DFT results

compound, system, method, remark, "Si 2p3/2 core-level binding energy (CLBE, from the surface's pre-adsorption vacuum level, aligned to one measured peak) [eV]", silicon 2p3/2 core-electron binding energy shift (ΔCEBE) from the same level in the substrate [eV]
bare (0001) face of beta-Si3N4, "surface Si atom (bonded to 3 N, and to Co of the adsorbate; 0.2 Å below the adsorbate-free surface's top heavy atom) beside intact adsorbed dicobalt hexacarbonyl tert-butylacetylene, surface concentration Γ = 0.67 nm⁻²", HSE06 ΔSCF on r2SCAN+rVV10 geometries, "its lab check passed, but had no case like this; the surface is metastable, as it has a lower form; partly dissociated, with a bond stretched by over 18%; at best metastable, as a reacted form is lower; a bond of the surface opens", 106.48, -0.34